monoclinic SrCaThTe4 (space group P2/m, monoclinic) | r2SCAN+rVV10 | modulus of rigidity: 18 GPa | elastic modulus (E): 44 GPa
Sc2NiPt2Si2 (space group Pbam) | r²SCAN | modulus of rigidity: 101 GPa | elastic modulus (E): 254 GPa
rhombohedral Mn3WO6 (space group R3, rhombohedral) | r2SCAN+U | modulus of rigidity: 52 GPa | elastic modulus (E): 140 GPa
rhombohedral Pt2Al3Si (space group R3m, rhombohedral) | r²SCAN | modulus of rigidity: 36 GPa | elastic modulus (E): 101 GPa
orthorhombic Ti2NiB3 (space group Pmmm, orthorhombic) | r²SCAN | modulus of rigidity: 175 GPa | elastic modulus (E): 421 GPa
tetragonal Co3PdAs2 (space group P4mm, tetragonal) | r²SCAN | modulus of rigidity: 49 GPa | elastic modulus (E): 134 GPa
kesterite Cu2ZnGeS4 | r²SCAN | modulus of rigidity: 38 GPa | elastic modulus (E): 98 GPa
hexagonal CsVF3 (space group P63/mmc, hexagonal) | r2SCAN+U | modulus of rigidity: 31 GPa | elastic modulus (E): 80 GPa
monoclinic Ba3Sr6La6Al6Re4O35 (space group C2/m, monoclinic) | r²SCAN | modulus of rigidity: 91 GPa | elastic modulus (E): 230 GPa
tetragonal Mg2BiI (space group I-42d, tetragonal) | r2SCAN+rVV10 | modulus of rigidity: 7 GPa | elastic modulus (E): 19 GPa
rhombohedral ScZrTa3WC4 (space group R3m, rhombohedral) | r²SCAN | modulus of rigidity: 158 GPa | elastic modulus (E): 391 GPa
monoclinic Fe3O3(OH)3·H2O (space group P21, monoclinic) | r2SCAN+U+rVV10 | modulus of rigidity: 65 GPa | elastic modulus (E): 165 GPa